First-principles data

When a Si vacancy with added 2 H near the interface of Si4O5N2 on Si(001) (3.4 Å into the Si from interface 1) is calculated with r2SCAN (remark: one site in one model; one charge is only metastable; the same calculation in HSE06 missed its lab check), the (+2/+1) charge transition level above the Si VBM is -0.35 eV, the (+1/0) charge transition level above the Si VBM is -0.24 eV and the (-1/-2) charge transition level above the Si VBM is 1.08 eV.
When interstitial H near the interface of HfO2/SiO2 on Si(110) (0.1 Å into the Si from interface 1, the upper (110) face of Si against SiO2, bonded to 1 O at charge +1, bonded to 1 Si at charge -1) is calculated with HSE06 (remark: one site in one model; one charge is only metastable; its rebonding leaves an atom further out short of a bond; its depth differs with its charge; this method missed its lab check), the (+1/0) charge transition level above the Si VBM is 1.14 eV, the energy from the +1/0 defect level up to the conduction band minimum of silicon is -0.02 eV, the E$_{t}$ − E$_{v}$ (+1/0), a-SiO$_{2}$ is 4.68 eV, the thermodynamic transition level (+1/0), energy below the conduction band minimum of amorphous SiO$_{2}$ is 2.79 eV, the E$_{t}$ − E$_{v}$ (+1/0), a-HfO$_{2}$ is 4.00 eV and the thermodynamic transition level (+1/0), energy below the conduction band minimum of amorphous HfO$_{2}$ is 1.56 eV.
We ran r2SCAN on interstitial H near the Si$_{2}$N$_{2}$O/Si(001) interface (4.5 Å into the amorphous Si2N2O from interface 2, bonded to 1 N at charge +1, bonded to 1 N at charge -1) (remark: one site in one model; one charge is only metastable; its rebonding leaves an atom further out short of a bond; the H stays a proton, with its electrons on the stack's own atoms; its depth differs with its charge; the same calculation in HSE06 missed its lab check) and found that its (+1/-1) charge transition level above the Si VBM is 1.36 eV and its (0/-1) charge transition level above the Si VBM is -0.86 eV.
When an F-decorated O vacancy near the SiO$_{2}$/Si(001) interface in model 3 (5.6 Å into the amorphous SiO2 from interface 1) is calculated with HISS (remark: one site in one model; one charge is only metastable; the same calculation in HSE06 missed its lab check), the (0/-1) charge transition level above the Si VBM is 2.12 eV.
When a Si vacancy near the HfO$_{2}$/Si(001) interface (8.5 Å into the Si from interface 2, the lower (001) face of Si against HfO2, at a site bonded to 4 Si) is calculated with HSE06 (remark: one site in one model; one charge is only metastable; a nearby site is lower; a lower state of another sort isn't counted; this method missed its lab check), the (+2/+1) charge transition level above the Si VBM is -0.23 eV, the energy from the +2/+1 defect level up to the conduction band minimum of silicon is 1.35 eV, the E$_{t}$ − E$_{v}$ (+2/+1), a-HfO$_{2}$ is 2.54 eV and the thermodynamic transition level (+2/+1), energy below the conduction band minimum of amorphous HfO$_{2}$ is 3.01 eV.
When interstitial H near the Al$_{2}$O$_{3}$/Si(001) interface (0.5 Å into the amorphous Al2O3 from interface 1, the upper (001) face of Si against Al2O3, bonded to 1 O at charge +1, bonded to 1 Al at charge -1) is calculated with r2SCAN (remark: one site in one model; a metastable level in HSE06; its rebonding leaves an atom further out short of a bond; its depth differs with its charge; the same calculation in HSE06 missed its lab check), the (+1/0) charge transition level above the Si VBM is 0.63 eV.